DFT results

compound; symmetry; case; experiment; functional; remark; result
white elemental phosphorus; P-1; -; P (phase not stated): formation enthalpy = -4.2 kcal/mol (relative to solid P4); r2SCAN+rVV10; -; formation enthalpy 0.17 eV per atom
Mg2HgZn2Se5; I-4m2; -; -; HSE; -; theoretical band gap E_g 2.04 eV
O4SnZr; Cmmm; -; -; r²SCAN; -; "EPC constant λ at an n-type doping level of 0.05 electrons/atom (r2SCAN) 0.338; Allen-Dynes logarithmic average frequency ω_ln for n-type doping of 0.05 carriers per atom, calculated with r2SCAN 38.7 meV; superconducting critical temperature T_c at an electron doping of 0.05 per atom (anisotropic theory, r2SCAN) 0.5 K; T_c at 0.05 e/atom electron doping (r2SCAN) 0.5 K"
Zr3ZnN; Cmcm; -; -; r²SCAN; -; "r2SCAN resistivity of a square wire of width 8 nm at 300 K, including any spin-orbit correction 35.7 μΩ cm; Drude relaxation time at 300 K (r2SCAN, with any spin-orbit correction) 7.9 fs; ρ_ph(77 K) from Ziman's formula (r2SCAN, with any SOC correction) 8.33 μΩ cm; plasma frequency (r2SCAN, with any SOC correction) 3.29 eV; (1/ρ)(dρ/dT) of the phonon-limited resistivity at 300 K in r2SCAN with any SOC correction 0.374 % per K; ρ_max/ρ_min over crystal directions 5.74"
Ba7O19W4; C2/m; -; -; an optimally tuned hybrid (PBE-based); -; "SR exact-exchange weight from optimal tuning 22.7 %; WF spread Ω for the orbital used to tune the hybrid 1.55 Å²"
cinnabar-type mercury(II) selenide; -; -; HgSe (F-43m): band gap = 0.0 eV (zero-gap material); HSE; -; theoretical band gap E_g 1.42 eV
Cu2O2Sr; I4_1/amd; -; -; r²SCAN; -; "a-axis lattice thermal conductivity at 300 K (r2SCAN, phonon BTE) 2.41 W/m·K; κ_L along b at 300 K (r2SCAN, phonon BTE) 2.41 W/m·K; c-axis phonon thermal conductivity κ_ph at T = 300 K (Boltzmann transport equation, r²SCAN meta-GGA) 2.65 W/m·K; phonon mean free path at 50% cumulative lattice thermal conductivity at 300 K (BTE, r2SCAN) 9.1 nm; isotopically pure average lattice thermal conductivity at 300 K (r2SCAN, BTE) 2.50 W/m·K; fractional four-phonon contribution to the inverse lifetime of heat-carrying phonons at 300 K from Boltzmann transport theory at the r2SCAN level 20.6 %"
Br4CrLi; P2/m; -; -; r2SCAN+rVV10; -; "crystal density 4.30 g cm⁻³; energy above the convex hull of competing phases 24 meV per atom; E_coh 3.14 eV per atom"
TeSe5; C2; -; -; r²SCAN; -; theoretical Kane energy parameter of the lowest vertical band-to-band transition 1.95 eV
Cl5Cs2IrO(213) surface; I4mm; -; -; r²SCAN; -; E_surf 0.12 J/m²
Ag2HfIn(111) surface; Fm-3m; -; -; r²SCAN; -; E_surf 1.19 J/m²
ordered Hg0.2Cd0.8Te; I-4; temperature: 300, mass of: Hg, mass: 112.4; -; Boltzmann equation in r2SCAN+rVV10, with Hg's mass set to 112.4; -; "directionally averaged κ_L at 300 K from the r2SCAN phonon BTE with one element's mass altered 2.27 W/m·K; largest principal value of the r2SCAN BTE lattice thermal conductivity tensor at 300 K with the mass of one element artificially altered 2.36 W/m·K; κ_lat along the lowest-conductivity axis (T = 300 K, BTE, r²SCAN, mass of one atomic species changed) 2.08 W/m·K; ratio of κ_ph along the most conductive direction to that along the least conductive at 300 K with one element assigned a different mass (Boltzmann transport, r²SCAN meta-GGA) 1.14; isotopically pure average lattice thermal conductivity at 300 K (r2SCAN, BTE, one element's mass changed) 2.28 W/m·K; mean phonon Γ/ω at 300 K (r2SCAN BTE, atomic mass of one species altered) 3.86 %"
delafossite copper(I) gallium oxide; R-3m; -; -; r2SCAN+U; -; "lattice thermal conductivity along the a axis at 300 K from the Boltzmann transport equation with r2SCAN+U 23.17 W/m·K; lattice thermal conductivity along the b axis at 300 K (BTE, r2SCAN+U) 23.17 W/m·K; r²SCAN+U Boltzmann transport lattice thermal conductivity κ_lat along [001] at 300 K 39.05 W/m·K; largest eigenvalue of κ_lat (r2SCAN+U, phonon BTE, T = 300 K) 39.05 W/m·K; r2SCAN+U BTE phonon MFP at 50% thermal conductivity accumulation at 300 K 114.2 nm; average κ_L at 300 K without isotope scattering (r2SCAN+U, phonon BTE) 28.94 W/m·K"
InPd8Te2; P4mm; -; -; r²SCAN; -; average volume per atom 17.2 A^3/atom
MgCN2; R-3m; carriers: electrons; -; HSE06 with spin-orbit coupling where it matters, at 300 K; -; HSE06 electron DOS mass 2.05 mₑ
Rb2Te3; Pnma; -; -; Boltzmann equation in the hybrid HSE06; -; "fractional contribution of the wave-like channel to κ_ph at T = 300 K (BTE, HSE06 force constants) 33.76 %; κ_ph anisotropy ratio (max/min, 300 K, HSE06-BTE) 1.47; smallest principal value of the HSE06 BTE lattice thermal conductivity tensor at 300 K 0.24 W/m·K; average phonon linewidth-to-frequency ratio at 300 K from the Boltzmann transport equation with HSE06 5.71 %; HSE06 lattice thermal conductivity κ_lat at 300 K, averaged over x, y and z 0.30 W/m·K"
AsCdInS; R3m; -; -; r2SCAN+rVV10; -; "a-axis lattice thermal conductivity at 300 K (r2SCAN, phonon BTE) 12.83 W/m·K; κ_L along b at 300 K (r2SCAN, phonon BTE) 12.83 W/m·K; c-axis phonon thermal conductivity κ_ph at T = 300 K (Boltzmann transport equation, r²SCAN meta-GGA) 12.86 W/m·K; phonon mean free path at 50% cumulative lattice thermal conductivity at 300 K (BTE, r2SCAN) 191.8 nm; isotopically pure average lattice thermal conductivity at 300 K (r2SCAN, BTE) 13.10 W/m·K; fractional four-phonon contribution to the inverse lifetime of heat-carrying phonons at 300 K from Boltzmann transport theory at the r2SCAN level 29.7 %"
spinel manganous ferrite; -; temperature: 300; -; Boltzmann equation in r2SCAN+U; without scattering by spins; "average lattice thermal conductivity at 300 K (r2SCAN+U) 17.52 W/m·K; lattice thermal conductivity along the least conductive direction at 300 K (BTE, r2SCAN+U) 17.52 W/m·K; ratio of maximum to minimum directional lattice thermal conductivity at 300 K from the Boltzmann transport equation with r2SCAN+U 1.00"
BaY2O4; Pnma; -; -; DD-RSH-CAM with spin-orbit coupling; -; theoretical DD-RSH-CAM E_g(min. direct) − E_g(fundamental) 0.00 eV
LaBiO2I2; P4mm; -; -; r²SCAN; without LO-TO splitting; top zone-centre optical mode 456 1/cm
La3Te4; I-43d; -; -; a learned potential, quasi-harmonic to first order, on a structure that the potential relaxed and DFT didn't; -; MLIP-predicted c-axis CTE at 300 K 14.9 ppm/K
GaLaSn; P3m1; -; -; r2SCAN+rVV10; -; average volume per atom 26.8 A^3/atom
Fe5Al8; I-43m; gap: HSE06; -; Meep, on r2SCAN; -; "best focus (BF) difference between two pitches on the photomask 10.6 nm; photomask dense-line image contrast 90.9 %"
SnP4O12; Pbcn; (001) surface; -; r²SCAN; -; ionization potential 9.31 eV